{"formula": "Sc3CrN4", "sg": "P2/c, monoclinic", "xc": "optPBE-vdW", "total magnetic moment per atom [μB per atom]": 0.00}
{"formula": "VHfSe3Te", "sg": "Pm, monoclinic", "xc": "rev-vdW-DF2", "total magnetic moment per atom [μB per atom]": 0.21}
{"formula": "3R-AgAlO2", "case": "uniaxial strain ε = +1.5% along [11-20]", "xc": "DSH", "strong optical absorption onset E_onset at 10 μm⁻¹ [eV]": 5.008, "589 nm reflectivity [%]": 13.14, "real part of the complex refractive index at 589 nm": 2.137, "absorption index k at 589 nm": 0.000, "real part of the complex refractive index at 193 nm": 2.350, "absorption index k at 193 nm": 2.085}
{"formula": "Mg2HgZnS4", "sg": "Cm", "case": "-3% biaxial strain in the (010) plane", "xc": "PBEsol", "median optical transition energy [eV]": 5.881, "strain energy [meV per atom]": 12.38, "mean biaxial stress (tension positive) [GPa]": -2.807}